First-principles data

CsCdCrF<sub>6</sub> (Imma) | PBE+U | lattice constant a: 7.711 Å | lattice constant b: 7.819 Å | lattice constant c: 10.81 Å